GGA-PBE run on B2 ZnY (Pm-3m, no. 221) finished: density = 5.604 g/cm³, mean distance to the nearest neighbour = 3.097 Å, lattice constant a = 3.576 Å, mean distance from the Y site to its 8 nearest neighbours = 3.097 Å; vs observed: a = 3.558 Å (β' (ordered beta-brass type), single crystal, 4.2 K, X-ray diffraction)
GGA-PBEsol run on NiCoO2 (R-3m, no. 166) finished: density of states within about 0.2 eV of the Fermi level = 0.606 states/eV per atom, mean Fermi velocity = 1.438 10⁵ m/s, spin polarisation near the Fermi level = -99.14 %, largest spin moment on one atom = 2.304 μB
GGA-PBEsol run on ZnSiO3 (C2/m, no. 12), uniaxial strain ∥ [010]: -0.75% (remark: doubtful) finished: hole mass (harmonic mean over directions) = 1.185 m_e
r²SCAN run on S (Pm-3m) finished: density of states within about 0.2 eV of the Fermi level = 0.436 states/eV per atom
MACE-MPA-0 (machine-learned potential) run on ZnGeSi2N4 (I-4), -3% uniaxial strain along [001] finished: energy relative to the unstrained cell = 2.881 meV/atom, uniaxial stress, positive in tension = -2.609 GPa
GGA-PBE run on CuRh (Pmma, no. 51), uniaxial strain ∥ [010]: -1.2% finished: net moment = 0.36 μB/atom
TPSS run on Mo3ReS4Se4 (Pm) finished: density of states within about 0.4 eV of the Fermi level = 0.241 states/eV per atom
r²SCAN+rVV10 run on L10 FePd (P4/mmm), spins alternating (100) planes (remark: doubtful: it includes the strain energy of another functional's geometry) finished: energy relative to the ferromagnetic start = 128.5 meV per Fe atom
GGA-PBE run on ordered TiGe0.5Si1.5 (C222, no. 21), uniaxial strain ∥ [001]: +0.75% finished: volume = 14.7 Å³/atom
LAK run on HfSi2C3 (P3m1, no. 156) finished: energy of formation = 0.16 eV/atom
SevenNet-l3i5 (machine-learned potential) run on AuCe2O4 (I4/mmm, no. 139) finished: energy of formation = -2.38 eV/atom
PET-OMAD-S (machine-learned potential) run on Nb3Na2S6Te (P-62m, no. 189) finished: shear modulus (Hill average) = 19.70 GPa, Young's modulus (Hill average) = 53.93 GPa, Poisson's ratio (Hill average) = 0.368, longitudinal speed of sound in a polycrystal = 4.647 km/s, transverse speed of sound in a polycrystal = 2.121 km/s, elastic Debye temperature = 260.6 K
MACE-MPA-0 (machine-learned potential) run on Hf3Si3N8 (P-6) finished: shear modulus (Hill average) = 18.65 GPa, Young's modulus (Hill average) = 53.58 GPa, elastic constant C11 = 166.4 GPa, elastic constant C12 = 155.9 GPa, elastic constant C13 = 91.60 GPa, elastic constant C33 = 251.4 GPa
LDA run on ordered Ta0.6Nb0.4Ru (P4/mmm, no. 123), -1% isotropic strain within the (110) plane finished: density of states within about 0.2 eV of the Fermi level = 1.011 states/eV per atom
PW91 run on MoSi2-type Ni2Ta, +0.75% isotropic strain within the (100) plane finished: density of states within about 0.2 eV of the Fermi level = 0.461 states/eV per atom, mean Fermi velocity = 4.040 10⁵ m/s
GGA-PBEsol run on B20 MnSi, uniaxial strain ∥ [110]: +1% finished: density of states within about 0.2 eV of the Fermi level = 0.663 states/eV per atom, spin polarisation near the Fermi level = -47.55 %, largest spin moment on one atom = 1.039 μB; vs observed: unstrained MnSi (B20, P213): ordered moment = 0.4 μB (for Mn, approximate, low-temperature helical phase)
PW91 run on LaSe (Fm-3m, no. 225), at the lattice parameters of LaTe finished: density of states within about 0.2 eV of the Fermi level = 0.854 states/eV per atom, mean Fermi velocity = 5.009 10⁵ m/s
PET-OMat-S+D3(BJ) (machine-learned potential) run on ordered InSe0.5S0.5 (R3m, no. 160), +1.5% strain along the [0001] axis, no transverse cell relaxation finished: lowest optical phonon at the zone centre (negative if imaginary) = 48.22 cm⁻¹
SevenNet-0 (machine-learned potential) run on L10 NiPt (P4/mmm) finished: volume = 13.4 Å³/atom
GGA-PBE run on ScTaO4 (I-4m2), on the lattice of YTaO4 finished: mean distance to the nearest neighbour = 2.056 Å, mean distance from the Sc site to its 4 nearest neighbours = 2.144 Å
SevenNet-0 (machine-learned potential) run on ZnAuMn2 (P4/mmm, no. 123) (remark: not the ground state) finished: volume = 15.8 Å³/atom
PBE+SOC run on GaAgSSe, two-dimensional crystal finished: density of states within about 0.2 eV of the Fermi level = 0.683 states/eV per atom
PW91 run on PdNi3SiGe3 (Pm), +3.6% uniaxial strain along [100], other dimensions held finished: density of states within about 0.2 eV of the Fermi level = 0.318 states/eV per atom
r²SCAN run on In3PSb2 (P3m1) finished: density of states within about 0.2 eV of the Fermi level = 0.031 states/eV per atom
revTPSS run on ZrWN2 (P-6m2) finished: density of states within about 0.2 eV of the Fermi level = 0.208 states/eV per atom, mean Fermi velocity = 2.852 10⁵ m/s
MACE-MPA-0+D3(BJ) (machine-learned potential) run on ScIn3Cu4O8 (C2/m, no. 12) finished: energy of formation = -1.57 eV/atom
revTPSS run on TiHfGeSi3 (C2, no. 5) finished: density of states within about 0.2 eV of the Fermi level = 0.346 states/eV per atom
GGA-PBEsol run on Al2Ga2P3As (Pm, no. 6) finished: lattice constant a = 6.743 Å, lattice constant b = 3.898 Å, lattice constant c = 6.744 Å, density = 3.589 g/cm³, mean distance to the nearest neighbour = 2.371 Å, β of the conventional cell = 109.4 °
GGA-PBE run on Zn2CdO3 (Imm2, no. 44), +1.5% isotropic strain within the (100) plane finished: energy relative to the unstrained cell = 3.333 meV/atom, mean in-plane stress, positive in tension = 2.730 GPa
r²SCAN run on In2Ag2Au (Aea2, no. 41), at a pressure of 8 GPa finished: volume = 19.6 Å³/atom
GGA-PBEsol run on Ag2AuPd (Pmm2, no. 25), -3% isotropic strain within the (001) plane finished: longest distance from Au to its first shell of neighbours = 2.872 Å, strain normal to the (001) plane = 3.520 %
GGA-PBEsol run on SnSe, two-dimensional crystal, in-plane strain: -1%, biaxial finished: electron affinity = 3.42 eV